| Compound | Case | Theory | Remark | Fermi level above the 4H-SiC VBM at which charge states 0 and -1 have equal formation energy [eV] |
|---|---|---|---|---|
| unsaturated bond on a C atom bonded to three Si atoms, close to the interface of SiO$_{2}$ on the polar faces of 4H-SiC, model 4 | 0.9 Å into the 4H-SiC from interface 2, the C face, (000-1), of 4H-SiC against SiO2 | TASK | one site in one model; the same calculation in HSE06 failed its lab check | 1.30 |